DFT results

r2SCAN molecular dynamics gives the recoil ejection of H from the surface of Si(100)-(2×1):H with one H per dimer Si atom (kick 25° from the outward normal at a random open azimuth to the H atom, which has 1 H-Si bond to the surface and is outermost, 1.18 nm² cell at 0 K, one trajectory after a recoil of 3.866 eV) a kinetic energy of the H along the normal (at 2.46 fs) of 2.01 eV, a kinetic energy of the H along the normal (at 5.25 fs) of 0.88 eV, a kinetic energy of the H along the normal (at 10.78 fs) of 0.33 eV, a kinetic energy of the H along the normal (at 18.32 fs) of 0.17 eV and a kinetic energy of the H along the normal (at 27.14 fs) of 0.13 eV.